Calculated properties

The etch step (*N)2Si(OH)2 + H2O(g) → (*N)Si(OH)3 + *NH (H2O breaking the Si-N back bond; once the site has reacted with 1 H2O) on non-crystalline Si3N4 with surface concentrations [NH2] = 4.3 nm⁻² and [NH] = 4.3 nm⁻² (Si center, neighbors before reaction O (1.63 Å), O (1.66 Å), N (1.75 Å) and N (1.79 Å), scission of the 1.75 Å bond, 1.16 nm² cell) was studied in transition-state theory on r2SCAN+rVV10 (remark: this method missed its lab check on barriers; its edge-sharing tetrahedra may be unusually reactive; one patch of a glass that a learned potential made; one site of one small amorphous model; the surface is metastable, as it has a lower form), where its log10 of the forward rate per vacant site (s⁻¹) from the gas at a reactant partial pressure of 1 Torr and 25 °C equals -18.4, its log10 of the forward rate per vacant site (s⁻¹) from the gas at a reactant partial pressure of 1 Torr and 250 °C equals -10.0, its log10 of the forward rate per vacant site (s⁻¹) from the gas at a reactant partial pressure of 1 Torr and 600 °C equals -5.4, its log10(k/s⁻¹) for barrier crossing from the adsorbed state at 25 °C equals -17.1, its log10(k/s⁻¹) for barrier crossing from the adsorbed state at 250 °C equals -4.7 and its log10(k/s⁻¹) for barrier crossing from the adsorbed state at 600 °C equals 1.8.

Cr on Ni's site in Ni (Fm-3m) was studied in DFT (PBEsol) (remark: the same calculation in RPBE missed its lab check), where its isotropic elastic dipole (positive for lattice expansion) equals 0.6 eV.

Within one-shot HSE06 on r2SCAN+rVV10 orbitals and geometries, a free-standing (111) film of 5 cation layers cut from monoclinic (P21/c) Hf0.5Zr0.5O2 (Hf and Zr in alternate planes, at +1.5% biaxial strain, bare) (remark: not checked against measurements; the k-mesh can miss a band edge) is found to have an electron affinity measured from the bulk EC to the mean of the two surface vacuum levels of 2.52 eV.

the gas-phase dissociation AlCl2(StBu)⁻ → AlCl(StBu) + Cl⁻ was studied in ωB97M-V//ωB97X-D3(BJ) (remark: not checked against measurements), where its dissociation energy D_0 equals 2.42 eV.